Simulation summary

| Formula | Space group | System | Theory | Remark | Formation energy [eV] |
|---|---|---|---|---|---|
| Ni₅GeSi | P4/mmm | neutral vacancy on the nickel sublattice (VNi) (11-fold site), 28-atom supercell, referenced to the pure elements | HSE06 | doubtful: it includes the strain energy of another functional's geometry | 1.4 |
| Ba₄NiSbO₈ | Cmmm | neutral vacancy on the oxygen sublattice (VO) (next to 1 Sb), 28-atom supercell, referenced to the pure elements | r2SCAN | - | 3.8 |
| SrZrTeO₆ | P312 | neutral native zirconium interstitial (Zrᵢ), 27-atom supercell, referenced to the pure elements | PBEsol | - | -4.3 |
| double perovskite Cs₂NaSbCl₆ | Fm3̄m | neutral vacancy on the antimony sublattice (VSb), 40-atom supercell, referenced to the pure elements | PBEsol | - | 5.1 |